crystal  space group  system  functional  result
Mn3Fe5As4  Pm  -  r²SCAN  theoretical density 7.07 g/cm³; energy above the convex hull of competing phases 89 meV per atom; energy of cohesion 3.87 eV atom⁻¹; Fermi-level density of states 0.31 per eV per atom
VOsLi₂O₆  R3  -  r²SCAN  theoretical density 6.14 g/cm³; energy above the convex hull of competing phases 64 meV per atom; energy of cohesion 5.27 eV atom⁻¹
Bi₄Sm  P4/nbm  -  r²SCAN+rVV10  theoretical density 9.99 g/cm³; energy above the convex hull of competing phases 300 meV per atom; Fermi-level density of states 0.76 per eV per atom
ThCa₂SrS₄  P6₃/mmc  -  r²SCAN+rVV10  theoretical density 4.58 g/cm³; energy above the convex hull of competing phases 54 meV per atom; energy of cohesion 5.46 eV atom⁻¹
CeCs₂I₄Cl₂  I4/mmm  -  r²SCAN+rVV10  theoretical density 4.35 g/cm³; energy above the convex hull of competing phases 37 meV per atom; energy of cohesion 3.44 eV atom⁻¹
Mn₃Sb₂  P4̄m2  -  r²SCAN+rVV10  theoretical density 5.39 g/cm³; energy of cohesion 3.28 eV atom⁻¹
Nd₄Ge₂SeS  I4̄m2  -  r²SCAN+rVV10  theoretical density 6.50 g/cm³; energy above the convex hull of competing phases 0 meV per atom; Fermi-level density of states 0.17 per eV per atom
Pd₂CaO₄  Cmcm  spin-paired calculation  PBE  theoretical density 6.36 g/cm³; energy of cohesion 4.20 eV atom⁻¹; Fermi-level density of states 0.50 per eV per atom
CoNiSiO₄  Imma  -  r²SCAN+U  theoretical density 5.23 g/cm³; energy above the convex hull of competing phases 15 meV per atom
Cd₃Te₂Cl₂  I2₁3  -  r²SCAN+D4  theoretical density 5.43 g/cm³; energy above the convex hull of competing phases 79 meV per atom
CoCaN  P2₁/c  -  r²SCAN  theoretical density 4.59 g/cm³; energy above the convex hull of competing phases 322 meV per atom; energy of cohesion 4.25 eV atom⁻¹; Fermi-level density of states 0.09 per eV per atom
CaTlF₅  P4/mmm  -  r²SCAN  theoretical density 6.65 g/cm³; energy above the convex hull of competing phases 90 meV per atom; energy of cohesion 4.10 eV atom⁻¹
Ti₇F₂₇  P1  -  r²SCAN+U  theoretical density 2.31 g/cm³; energy above the convex hull of competing phases 16 meV per atom
Nb₂Se  P4/nmm  -  vdW-DF-cx  theoretical density 7.92 g/cm³; energy above the convex hull of competing phases 14 meV per atom; Fermi-level density of states 0.63 per eV per atom
MnLi₂TeO₆  P3̄1c  -  PBE  theoretical density 4.52 g/cm³; energy above the convex hull of competing phases -35 meV per atom; energy of cohesion 4.44 eV atom⁻¹
FeCs₃O₃  C2/m  -  r²SCAN+rVV10  theoretical density 5.26 g/cm³; energy of cohesion 3.88 eV atom⁻¹
RhAgK₂F₆  Cc  -  PBEsol  theoretical density 4.25 g/cm³
MoNbRa₂O₆  Fm3̄m  -  HSE06  theoretical density 8.68 g/cm³
Os₅V₃Si  R3̄  -  r²SCAN  theoretical density 15.57 g/cm³; energy above the convex hull of competing phases 20 meV per atom; energy of cohesion 6.91 eV atom⁻¹; Fermi-level density of states 0.56 per eV per atom
LuAgLi₂Cl₆  C2/m  -  r²SCAN  theoretical density 3.72 g/cm³; energy above the convex hull of competing phases 19 meV per atom; energy of cohesion 3.78 eV atom⁻¹
Nb5Cu4Si4  I4/m  -  PBE  theoretical density 7.29 g/cm³; energy above the convex hull of competing phases -53 meV per atom; energy of cohesion 5.68 eV atom⁻¹; Fermi-level density of states 0.31 per eV per atom
MgMnAs  P-62m  -  r²SCAN  theoretical density 5.03 g/cm³; energy of cohesion 3.04 eV atom⁻¹; Fermi-level density of states 0.436 per eV per atom
CaPm2O4  Pbam  -  r²SCAN  theoretical density 6.29 g/cm³
La₂CSe  R3̄m  -  PBE  theoretical density 6.17 g/cm³; energy above the convex hull of competing phases 75 meV per atom; energy of cohesion 5.73 eV atom⁻¹; Fermi-level density of states 0.12 per eV per atom
Ga₄Li  I4/m  -  PBE  theoretical density 5.42 g/cm³; energy of cohesion 2.55 eV atom⁻¹; Fermi-level density of states 0.33 per eV per atom
NH₄HPCl₃  P2₁  -  r²SCAN+D4  theoretical density 1.66 g/cm³; energy above the convex hull of competing phases 36 meV per atom
AgPaO3  I41/amd  -  PBE  theoretical density 7.41 g/cm³; energy above the convex hull of competing phases 88 meV per atom; energy of cohesion 6.21 eV atom⁻¹
ZnMgRb₂F₆  Fm3̄m  -  r²SCAN  theoretical density 4.57 g/cm³; energy above the convex hull of competing phases 1 meV per atom; energy of cohesion 4.17 eV atom⁻¹
Ba₃BAs₃  P6₃/m  -  r²SCAN+rVV10  theoretical density 4.60 g/cm³; energy above the convex hull of competing phases 223 meV per atom; energy of cohesion 4.10 eV atom⁻¹
Ba3Re2O7  I4/mmm  -  r²SCAN+rVV10  theoretical density 8.59 g/cm³; energy above the convex hull of competing phases 25 meV per atom; energy of cohesion 6.04 eV atom⁻¹
NaFeRh2O8  P2/c  -  r²SCAN+U  theoretical density 5.02 g/cm³; energy above the convex hull of competing phases 143 meV per atom; Fermi-level density of states 0.16 per eV per atom
FeKO₃  P6₃/mmc  -  r²SCAN+U  theoretical density 3.41 g/cm³; energy above the convex hull of competing phases 132 meV per atom